Crystal & Space group & Case & Functional & Remark & Result & experiment \\
\hline
rhombohedral CdCl$_{2}$ & R-3m & two-dimensional (2D) nanosheet, 2 layers & HSE06@PBE & - & ionization potential 8.9 eV & - \\
Li2CrO4 & Cmcm & neutral O vacancy (2-fold site), 28-atom cell & PBE0 & - & calculated E$_{LUMO}$ − E$_{HOMO}$ 1.838 eV; total spin magnetic moment of the cell 2 μ_B; maximum spin magnetic moment on a single atom 1.388 μ_B & - \\
GeSn2N4 & P21/m & (010) surface, 5.0 Å film & r²SCAN+D3(BJ) & doubtful: it includes the strain energy of another functional's geometry & surface energy per unit area 2.0 J/m² & - \\
MgCu2-type ScNi$_{2}$ & - & Ti-on-Sc substitution (TiSc), 1 in 8 & PBE & - & DOS within ~0.4 eV of E$_{F}$ 0.911 states/eV per atom & - \\
cubic Fe$_{3}$Ni & Fm-3m & - & PET-OMat-S (machine-learned potential) & - & volume 11 Å³ per atom & - \\
trigonal Mg$_{4}$Zn$_{2}$O$_{5}$Cl & P3m1 & far pair & PBE & doubtful: the cells may differ in a second way, such as a distortion that only some of them made, so their differences needn't come from the stated change & defect–defect interaction energy (negative if attractive) 0.675 eV & - \\
cubic MgCd$_{3}$S$_{4}$ & Pm-3m & - & PBE & doubtful: the gap is so narrow that the bands may be inverted & effective mass of electrons 0.21 m_e & - \\
orthorhombic In$_{2}$Ga$_{2}$As$_{3}$Sb & Pmm2 & - & PBEsol & - & formation enthalpy -0.2 eV per atom & - \\
hexagonal TaPbSe$_{2}$ (11-20) & P-6m2 & 7.0 Å film & LDA & doubtful: it includes the strain energy of another functional's geometry & surface energy per unit area 1.0 J/m² & - \\
monoclinic SnGeSe$_{2}$ & P2$_{1}$/m & two-dimensional (2D) nanosheet, 1 layer & rev-vdW-DF2 & - & ⟨d$_{NN}$⟩ 2.632 Å; thickness d from the bottommost to the topmost atom 8.425 Å; a-axis lattice constant 4.059 Å; unit-cell parameter b 4.435 Å & - \\
trigonal Mg$_{3}$ZnO$_{4}$ & P3m1 & Au-on-Zn substitution (AuZn), 1 in 4 & HSEsol & - & calculated largest gap near E$_{F}$ 1.692 eV; calculated E$_{LUMO}$ − E$_{HOMO}$ 0.000 eV; total spin magnetic moment of the cell 1 μ_B; maximum spin magnetic moment on a single atom 0.339 μ_B & - \\
rock-salt TiC & Fm-3m & - & RPBE & - & DOS within ~0.4 eV of E$_{F}$ 0.154 states/eV per atom & - \\
tetragonal GeSiO$_{4}$ & I-4 & Sb-on-Si substitution (SbSi), 1 in 5 & PBE & - & total spin magnetic moment of the cell 1 μ_B; maximum spin magnetic moment on a single atom 0.168 μ_B & - \\
monoclinic BaSrTi$_{2}$O$_{6}$ & Pm & neutral O interstitial (O$_{i}$), 30-atom cell & HSE06 & - & calculated largest gap near E$_{F}$ 3.435 eV; calculated E$_{LUMO}$ − E$_{HOMO}$ 3.435 eV & Ba0.5Sr0.5TiO3 (alloy, Pm-3m): optical gap 3.05 eV (film, spin-coated at 5500 rpm on Si(100), annealed 850 C, reflectance Tauc plot) \\
orthorhombic GaAl$_{3}$P$_{3}$As & Pmm2 & Sn-on-Ga substitution (SnGa), 1 in 4 & PBE & - & a-axis lattice constant 3.950 Å; unit-cell parameter b 3.960 Å; unit-cell edge length c 11.16 Å; average distance from the dopant site to its 4 nearest neighbors 2.571 Å; relative change in volume per atom 1.446 % & - \\
orthorhombic Cs$_{2}$PbCdBr$_{3}$Cl$_{3}$ & Pmmm & - & LDA & doubtful: it includes the strain energy of another functional's geometry & energy relative to the composition-weighted average of Cs$_{2}$PbCdBr$_{6}$ and Cs$_{2}$PbCdCl$_{6}$ in their P4/mmm forms -2.002 meV atom⁻¹ & - \\
TiS & - & slab cut parallel to the (11-20) plane, about 11 Å thick, with Se for the outermost S & PBEsol & - & magnetization M 0.2 Bohr magnetons per atom & - \\
Ga4TeSeS2 & Pm & - & PET-OMAD-S (machine-learned potential) & - & formation enthalpy -0.4 eV per atom & - \\
BaSrCaMoO6 & F-43m & - & PBE & - & energy relative to the composition-weighted average of Ba$_{2}$CaMoO$_{6}$ and Sr$_{2}$CaMoO$_{6}$ in their Fm-3m forms 2.460 meV atom⁻¹ & - \\
NaBiO2 & C2/c & (001) surface, 9.6 Å film & HSE06 & - & calculated band gap E$_{g}$ 2.9 eV & - \\
SnGe & R-3m & (11-20) surface, 4.4 Å film, hydrogen-capped & PBE & - & E$_{surf}$ with the bulk solid and H$_{2}$ molecules as reference states 0.292 J/m² & - \\
Zn2SSe & P-4m2 & - & PET-OMat-S (machine-learned potential) & - & volume 22 Å³ per atom & - \\
monoclinic Cd$_{3}$HgSb$_{4}$S$_{8}$Cl$_{4}$ & Pm & - & PBE & - & calculated band gap E$_{g}$ 1.5 eV & - \\
hexagonal Ta$_{2}$NbN$_{3}$ (10-10) & P-62c & 13.6 Å film & PET-MAD-S 1.6 (machine-learned potential) & - & surface energy per unit area 3.1 J/m² & - \\